Calculated properties

HSE06//r2SCAN+rVV10 predicts that initially clean Ge(100)-p(2×2) with buckled dimers after adsorption of 3.1 F atoms per nm² (1.28 nm² cell) (remark: r2SCAN+rVV10 missed its lab check on level shifts) has an E_VBM − E_vac of the slab of -6.31 eV and an E_CBM − E_vac of the slab of -5.38 eV.